Calculated properties

NaSrZrSbO6 in F-43m | r²SCAN with the gap of HSE06, with independent particles | film's extinction coefficient k at 193 nm: 0.06 | film's refractive index n at 193 nm: 2.61
Tb₃Sb₅O₁₂ in I4̄3m, #217 | r²SCAN with the gap of HSE06, with independent particles | film's extinction coefficient k at 193 nm: 0.89 | film's refractive index n at 193 nm: 2.32
ZrPt2Cu in P4/mmm | r²SCAN, with independent particles | film's extinction coefficient k at 193 nm: 2.20 | film's refractive index n at 193 nm: 1.29 | thickness for an optical density of 3 at 193 nm: 50 nm
Ca₁₂MgZn₅ in Immm, #71 | r²SCAN, with independent particles | film's extinction coefficient k at 193 nm: 1.38 | film's refractive index n at 193 nm: 0.73 | thickness for an optical density of 3 at 193 nm: 84 nm
BaIr₂In₅ in Immm, #71 | r²SCAN, with independent particles | film's extinction coefficient k at 193 nm: 2.06 | film's refractive index n at 193 nm: 1.33
YCu₃Ru₄O₁₂ in Im3̄, #204 | r²SCAN, with independent particles | film's extinction coefficient k at 193 nm: 0.97 | film's refractive index n at 193 nm: 2.06
BaGdPd2P2 in P63/mmc | r²SCAN, with independent particles | film's extinction coefficient k at 193 nm: 1.50 | film's refractive index n at 193 nm: 1.68 | thickness for an optical density of 3 at 193 nm: 72 nm
Lu2Ni12As7 in P-6 | r²SCAN, with independent particles | film's extinction coefficient k at 193 nm: 1.78 | film's refractive index n at 193 nm: 1.95 | thickness for an optical density of 3 at 193 nm: 59 nm
Bi₄Se₂S in R3̄m, #166 | r²SCAN+D4, with independent particles | film's extinction coefficient k at 193 nm: 1.45 | film's refractive index n at 193 nm: 0.73
La₂ScAl₃ in R3̄m, #166 | r²SCAN, with independent particles | film's extinction coefficient k at 193 nm: 2.23 | film's refractive index n at 193 nm: 0.89 | thickness for an optical density of 3 at 193 nm: 51 nm
Sc₄Bi₃Te in Cmmm, #65 | r²SCAN, with independent particles | film's extinction coefficient k at 193 nm: 1.94 | film's refractive index n at 193 nm: 1.52
Mg₂V₃O₈ in C2/m, #12 | r²SCAN+U with the gap of HSE06, with independent particles | film's extinction coefficient k at 193 nm: 0.85 | film's refractive index n at 193 nm: 2.14
CaCoGeO4 in Pnma | r²SCAN+U with the gap of HSE06, with independent particles | film's extinction coefficient k at 193 nm: 0.33 | film's refractive index n at 193 nm: 2.17
ordered Ga₀.₂₅Al₀.₇₅N in Pm, #6 | r²SCAN with the gap of HSE06, with independent particles | film's extinction coefficient k at 193 nm: 0.22 | film's refractive index n at 193 nm: 2.57
PTeSe₃ in R3m, #160 | r²SCAN+rVV10, with independent particles | film's extinction coefficient k at 193 nm: 1.13 | film's refractive index n at 193 nm: 0.78
Sr₂ScCrAsO₃ in P4/nmm, #129 | r²SCAN, with independent particles | film's extinction coefficient k at 193 nm: 1.37 | film's refractive index n at 193 nm: 2.29 | thickness for an optical density of 3 at 193 nm: 76 nm
NdPd₆Au₅ in Immm, #71 | r²SCAN, with independent particles | film's extinction coefficient k at 193 nm: 1.66 | film's refractive index n at 193 nm: 1.39
ErCr₄Al₈ in I4/mmm, #139 | r²SCAN, with independent particles | film's extinction coefficient k at 193 nm: 2.58 | film's refractive index n at 193 nm: 1.31
orthorhombic indium molybdate | r²SCAN with the gap of HSE06, with independent particles | film's extinction coefficient k at 193 nm: 1.04 | film's refractive index n at 193 nm: 2.53
LaMg₄Tl₂ in P4₂/mnm, #136 | r²SCAN, with independent particles | film's extinction coefficient k at 193 nm: 1.78 | film's refractive index n at 193 nm: 0.41
La3Si6N11 in P4bm | r²SCAN with the gap of HSE06, with independent particles | film's extinction coefficient k at 193 nm: 0.88 | film's refractive index n at 193 nm: 2.63
Sr₅Si₂P in I4/mcm, #140 | r²SCAN, with independent particles | film's extinction coefficient k at 193 nm: 1.57 | film's refractive index n at 193 nm: 1.13
Au₂InGe in Pmmn, #59 | r²SCAN, with independent particles | film's extinction coefficient k at 193 nm: 1.76 | film's refractive index n at 193 nm: 1.12
Ba₂PbBiO₆ in C2/m, #12 | r²SCAN, with independent particles | film's extinction coefficient k at 193 nm: 0.65 | film's refractive index n at 193 nm: 1.98 | thickness for an optical density of 3 at 193 nm: 161 nm